| formula | symmetry | system | method | remark | result |
|---|---|---|---|---|---|
| Pm-3m TmTl(100) on P-42m AgIn5Se8(001) | - | - | r2SCAN+rVV10 | - | closest atomic contact across the interface 2.71 Å; interface dipole (ID) -1.85 eV |
| Fm-3m Cu(100) on I41/a CaZnF4(001) | - | - | r2SCAN+rVV10 with HSE06 band edges | this method failed a lab check: a barrier's change between two metals on one substrate | barrier height Φ$_{Bn}$ 1.44 eV; barrier height Φ$_{Bp}$ 6.38 eV |
| SiSe$_2$ (010) covered by Sr (10$\bar{1}$1) | - | - | r2SCAN+rVV10 with HSE06 band edges | this method failed a lab check: a barrier's change between two metals on one substrate | barrier height Φ$_{Bn}$ 0.558 eV; barrier height Φ$_{Bp}$ 2.10 eV |
| SnSe (010) (Cmcm)/hexagonal CdSe (10$\bar{1}$0) stack | - | - | r2SCAN+rVV10 with HSE06 band edges | - | valence band step from CdSe to SnSe 1.26 eV; conduction band step from CdSe to SnSe 0.292 eV |
| Fm-3m Cu(110) on P42/nmc HfO2(101), fit 3 | - | - | r2SCAN+rVV10 with HSE06 band edges | this method failed a lab check: a barrier's change between two metals on one substrate | barrier height Φ$_{Bn}$ 1.96 eV; barrier height Φ$_{Bp}$ 4.35 eV |
| GaP (110) with a Ta$_3$AlC$_2$ (0001) overlayer | - | - | r2SCAN+rVV10 | this method failed a lab check: work of separation | interfacial work of separation 3.39 J/m^2 |
| YOI/SnS van der Waals heterostructure | - | - | r2SCAN+rVV10 with HSE06 band edges | - | conduction band step from SnS to YOI 0.475 eV |
| I4/mmm In(101) on R32 Ni3S2(10-11) | - | - | r2SCAN+rVV10 | - | interfacial work of separation 1.23 J/m^2; closest atomic contact across the interface 2.67 Å; work function of In minus that of Ni$_3$S$_2$ -0.672 eV |
| AlP (110) with a Pt (110) overlayer | - | - | r2SCAN+rVV10 | this method failed a lab check: work of separation | interfacial work of separation 3.48 J/m^2 |
| NbIr (101) with a Bi (01$\bar{1}$2) overlayer, coincidence cell 4 | - | - | r2SCAN+rVV10 | - | interfacial work of separation 2.03 J/m^2; closest atomic contact across the interface 2.82 Å; work function of Bi minus that of NbIr -0.229 eV |
| Pmc21 ScAlN2(110) [wurtzite (10-10)] on Fd-3m Ge(110) | - | - | r2SCAN+rVV10 | - | interfacial work of separation 1.47 J/m^2; closest atomic contact across the interface 1.95 Å; interface dipole (ID) -1.86 eV |
| Cmcm NbB(010) on R-3m Bi2Te2Se(0001) | - | - | r2SCAN+rVV10 | this method failed a lab check: work of separation | interfacial work of separation 2.44 J/m^2 |
| TiSi (001) with a hexagonal Co (0001) overlayer | - | - | r2SCAN+rVV10 | - | interfacial work of separation 3.43 J/m^2; closest atomic contact across the interface 2.24 Å; work function of Co minus that of TiSi 1.11 eV |
| HfSSe/HfSe$_2$ van der Waals heterostructure | - | - | r2SCAN+rVV10 with HSE06 band edges | this method failed a lab check: barrier for holes | valence band step from HfSSe to HfSe$_2$ 0.321 eV |
| Cu$_2$CdGeTe$_4$ (001) with a NiBr$_2$ (0001) overlayer | - | - | r2SCAN+rVV10 | - | interfacial work of separation 0.231 J/m^2; closest atomic contact across the interface 3.30 Å; interface dipole (ID) 0.202 eV |
| TiO$_2$ (110) (P4$_2$/mnm) with a ScPt (110) overlayer | - | - | r2SCAN+rVV10 | this method failed a lab check: work of separation | interfacial work of separation 1.89 J/m^2 |
| NaErS$_2$ (10$\bar{1}$4) with a MoP (0001) overlayer | - | - | r2SCAN+rVV10 | this method failed a lab check: work of separation | interfacial work of separation 1.70 J/m^2 |
| LiNb$_2$O$_5$ | Cmcm | compare: mixture | PBEsol against the same mixture relaxed again | - | energy above the competing phase assemblage at the GGA-PBEsol level 44 meV atom⁻¹ |
| GeH/PbBi$_2$Te$_4$ van der Waals heterostructure | - | - | HSE06 with r2SCAN's spin-orbit shift | - | computed energy gap of GeH 1.95 eV |
| Bi$_3$Se$_4$ (0001) with an In (101) overlayer | - | - | r2SCAN+rVV10 | - | interfacial work of separation 0.461 J/m^2; closest atomic contact across the interface 3.08 Å; work function of In minus that of Bi$_3$Se$_4$ -0.729 eV |
| tetragonal GeO$_2$ (100) with a RbCaF$_3$ (100) overlayer | - | - | r2SCAN+rVV10 | - | interfacial work of separation 0.682 J/m^2; closest atomic contact across the interface 1.90 Å; interface dipole (ID) -2.14 eV |
| Pm-3m LaAlO3(110) on F-43m HfPdSn(110), fit 2 | - | - | r2SCAN+rVV10 with HSE06 band edges | - | valence band step from HfPdSn to LaAlO$_3$ -4.11 eV; conduction band step from HfPdSn to LaAlO$_3$ 0.182 eV |
| β-In$_{0.5}$Al$_{1.5}$O$_3$/β-Ga$_{1.25}$Al$_{0.75}$O$_3$ heterojunction, (010) orientation, at the in-plane lattice constant of β-Ga$_2$O$_3$ | - | - | a dielectric-dependent hybrid + spin-orbit coupling | - | conduction band step from β-In0.5Al1.5O3 to β-Ga1.25Al0.75O3 -0.0424 eV; computed energy gap of β-In0.5Al1.5O3 6.08 eV; computed energy gap of β-Ga1.25Al0.75O3 5.78 eV |
| cubic GeTe (111) with a TaO$_2$ (110) overlayer | - | - | r2SCAN+rVV10 | - | closest atomic contact across the interface 2.69 Å; interface dipole (ID) -0.820 eV |
| Pnma PtGe(101) on P-3m1 SrZn2As2(0001) | - | - | r2SCAN+rVV10 | - | closest atomic contact across the interface 2.51 Å; interface dipole (ID) 0.757 eV |
| a-Ta$_{0.6}$Zn$_{0.4}$O$_{1.9}$ on GaN | - | - | r²SCAN | a learned potential made the glass | dielectric layer mass density 6.58 g/cm3; insulator's high-frequency relative permittivity ε$_∞$ 3.77 |
| PbS (110)/NbRuSb (110) stack, coincidence cell 3 | - | - | r2SCAN+rVV10 with HSE06 band edges | - | valence band step from NbRuSb to PbS -0.302 eV; conduction band step from NbRuSb to PbS -0.852 eV |
| MoTeS on ZrS2 | - | - | r2SCAN+rVV10 with HSE06 band edges | this method failed a lab check: barrier for holes | valence band step from MoTeS to ZrS$_2$ -0.734 eV |
| Pm-3m YPd3(110) on Fm-3m Mg2Ge(110), fit 3 | - | - | r2SCAN+rVV10 | this method failed a lab check: work of separation | interfacial work of separation 2.84 J/m^2 |
| WSe$_2$ (0001) with a NaN$_3$ (01$\bar{1}$2) overlayer | - | - | r2SCAN+rVV10 | - | interfacial work of separation 0.238 J/m^2; closest atomic contact across the interface 3.21 Å; interface dipole (ID) -0.137 eV |
| LaCu$_2$ (0001) with a Re (0001) overlayer | - | - | r2SCAN+rVV10 | - | interfacial work of separation 3.58 J/m^2; closest atomic contact across the interface 2.48 Å; work function of Re minus that of LaCu$_2$ 0.624 eV |
| CuAlS$_2$ (101) with a Ta$_3$AlC$_2$ (0001) overlayer | - | - | r2SCAN+rVV10 | - | closest atomic contact across the interface 2.45 Å; interface dipole (ID) 0.578 eV |